We ran r²SCAN+rVV10 on the short-circuited WN/wz-Al₀.₈₆B₀.₁₄N/WN heterostructure (N-terminated electrodes, all layers (0001)-oriented) (8 cation planes thick, ordered alloy with zigzag chains of the rarer cation, NiAs-type WN strained to fit the film, abrupt single-domain model, at the interface that the polarization points away from) (remark: not checked against measurements; the electrode is strained by up to 5.5%; an electrode reconstructed) and found that its areal number density of nitrogen–nitrogen contacts between film and electrode is 9.0 per nm², its shortest N(film)–N(electrode) distance is 1.43 Å, its avg. film-to-electrode N–N contact length is 1.45 Å, its N_contacts/A for Al(film)–N(electrode) is 5.4 per nm², its closest Al(film)···N(electrode) contact is 1.95 Å and its mean separation of film Al and electrode N atoms in contact across the interface is 1.98 Å.